DFT results

With r²SCAN, we obtain for Sr₄ZnCdSi₄O₂S₁₂ (space group P4̄) an E_f of -1.72 eV per atom. With HSE, we obtain for RhIn₃ (space group Cmcm) (remark: doubtful: it includes the strain energy of another functional's geometry) an E_f of -0.42 eV per atom. With GGA-PBEsol, we obtain for TaNb₃W₂Mo₆ (space group Immm) an E_f of -0.09 eV per atom. Calculations on Y₄BSeS₂ (space group Imma) (Imma order with 62% unlike pairs) with N12 (remark: doubtful: it includes the strain energy of another functional's geometry) yield an E_f of -1.43 eV per atom. Calculations on Sn₃Ge₂Si₇ (space group P3m1) with GGA-PBEsol yield an E_f of 0.12 eV per atom. Calculations on Ga₅Al₂As₅Sb₂ (space group R3m) with vdW-DF-cx (remark: doubtful: it includes the strain energy of another functional's geometry) yield an E_f of -0.27 eV per atom. With rev-vdW-DF2, we obtain for MoPt₂Se₅Te (space group Cm) an E_f of -0.28 eV per atom. With r²SCAN, we obtain for LuFeGe₂ (space group Cmcm) an E_f of -0.27 eV per atom. Calculations on RbB₃S₅ (space group P1) with r²SCAN-L (remark: doubtful: it includes the strain energy of another functional's geometry) yield an E_f of -0.76 eV per atom. Calculations on Y₂NiZn (space group P4/mmm) with WC yield an E_f of -0.34 eV per atom. Calculations on AlFeNi₂C (space group P4/mmm) with PET-OMat-S (machine-learned potential) yield an E_f of -0.22 eV per atom. With LDA, we obtain for Zn₃SeTe₂ (space group I4̄m2) an E_f of -0.34 eV per atom.